DFT results

According to DFT (r2SCAN), L12 Ag3Au (Pm-3m) has a mean density of states in a window of roughly ±0.2 eV centred on EF of 0.288 states/eV per atom.
According to DFT-PBE, a sheet of NbWSe3S (+3.2% biaxial strain in its plane) has a mean density of states in a window of roughly ±0.2 eV centred on EF of 0.485 states/eV per atom.
According to DFT (r2SCAN), CoNiCu (Imm2) has a mean density of states in a window of roughly ±0.2 eV centred on EF of 0.944 states/eV per atom, an average Fermi velocity of 2.953 10⁵ m/s, a near-EF spin polarization of -70.14 % and a maximum spin magnetic moment on a single atom of 1.924 Bohr magnetons.
According to r²SCAN+rVV10, Ta6CN2 (P312) has a mean density of states in a window of roughly ±0.2 eV centred on EF of 0.283 states/eV per atom.
At the DFT-PBEsol level, LiOsCa2O6 (Fm-3m) shows a mean density of states in a window of roughly ±0.2 eV centred on EF of 0.422 states/eV per atom.
At the DFT-PBEsol level, Ti3W3Ir2 (Pmm2) shows a mean density of states in a window of roughly ±0.2 eV centred on EF of 0.616 states/eV per atom.
According to rev-vdW-DF2, C15 HfZn2 (Fd-3m) has a mean density of states in a window of roughly ±0.2 eV centred on EF of 1.125 states/eV per atom.
According to DFT (r2SCAN), TaW (Cmmm) (-4.5% uniaxial strain parallel to [010]) has a mean density of states in a window of roughly ±0.2 eV centred on EF of 0.699 states/eV per atom, an average Fermi velocity of 6.738 10⁵ m/s, an energy difference ΔE with respect to the unstrained lattice of 19.12 meV atom⁻¹ and a longitudinal stress in uniaxial tension (+) or compression (−) of -8.878 GPa.
According to PBE+D3(BJ), VSSe (P-6m2) has a mean density of states in a window of roughly ±0.2 eV centred on EF of 0.622 states/eV per atom, a near-EF spin polarization of -30.92 % and a maximum spin magnetic moment on a single atom of 0.717 Bohr magnetons.
According to r²SCAN+rVV10, zirconium monobromide (R-3m) (biaxial ε∥ = +2.4%, (0001) plane) (remark: doubtful) has a mean density of states in a window of roughly ±0.2 eV centred on EF of 0.150 states/eV per atom.
At the DFT (LDA) level, Ag2CoGeO4 (P-3m1) (+2% biaxial strain parallel to (10-10), zero out-of-plane strain) shows a mean density of states in a window of roughly ±0.2 eV centred on EF of 0.323 states/eV per atom.
At the DFT-PBE level, Mg3Sn (Pm-3m) shows a mean density of states in a window of roughly ±0.2 eV centred on EF of 0.407 states/eV per atom.
At the PW91 level, In2SbCl (R-3m) (at p = 2 GPa) shows a mean density of states in a window of roughly ±0.2 eV centred on EF of 0.525 states/eV per atom.
At the DFT-PBEsol level, TlGeN2 (P63/mmc) (at p = 1.5 GPa) shows a mean density of states in a window of roughly ±0.2 eV centred on EF of 0.337 states/eV per atom.
At the AM05 level, RuRh (C2) (at p = 4 GPa) shows a mean density of states in a window of roughly ±0.2 eV centred on EF of 0.894 states/eV per atom.
According to DFT (r2SCAN), NbMoCu6 (P-6m2) (at p = 2 GPa) has a mean density of states in a window of roughly ±0.2 eV centred on EF of 0.832 states/eV per atom.